Computed values

[r²SCAN+rVV10] Si(OEt)4 adsorbed on fluorinated wurtzite ZnO(10-10), with 11.9 F per nm², non-dissociative adsorption, θ = 0.50 nm⁻² (remark: the surface is metastable, as it has a lower form; a bond of the surface opens): shortest O-Zn bond length between adsorbate and surface = 2.00 Å, largest change in C-O bond length on adsorption = 0.059 Å, largest change in Si-O bond length on adsorption = 0.046 Å, largest Δr(C–C) upon adsorption = -0.010 Å